DFT results

r²SCAN run on SiGe (F-43m), recoiling Ge atom, bonded to 4 Si, 144-atom cell at 0 K, kicked along [0.75 0.4 1], 54° from pointing at a bonded neighbour, on a line that passes 1.3 Å from the Ge atom 3.7 Å ahead, one trajectory after a recoil of 24.8 eV (remark: not checked against measurements; may depend on the cell's size, as an interstitial ended nearer an image of its vacancy) finished: stored energy E_stored of the displacement damage after structural relaxation = 6.66 eV
PBEsol on r2SCAN geometries run on germanium (Fd-3m, no. 227), germanium recoil atom, 144-atom simulation box at 0 K, one trajectory at recoil energy 51.4 eV, 4 bonded Ge neighbours, knock-on along [-0.04 -0.73 1] at 35° to the direction towards one of them, Ge atom 4.0 Å forward along the recoil axis and 0.6 Å off it (remark: not checked against measurements) finished: stored energy E_stored of the displacement damage after structural relaxation = 4.68 eV
HSE06 on r2SCAN geometries run on Al2O3, recoiling O atom, corundum structure, bonded to 4 Al, 190-atom cell at 0 K, kicked about 3° off [-1010], 48° from pointing at a bonded neighbour, on a line that passes 0.1 Å from the O atom 2.5 Å ahead, one trajectory after a recoil of 22.6 eV (remark: not checked against measurements) finished: stored energy E_stored of the displacement damage after structural relaxation = 11.04 eV
r²SCAN run on disilicon dinitride oxide, oxygen recoil atom, sinoite structure, c < b < a, PKA bonded to 2 Si, 200-atom supercell, 0 K, recoil along [0.31 -1 -0.4], 80° from the direction to a bonded neighbor, impact parameter 0.8 Å with the N atom 4.1 Å ahead, single trajectory, PKA energy 13.1 eV (remark: not checked against measurements) finished: stored energy E_stored of the displacement damage after structural relaxation = 7.38 eV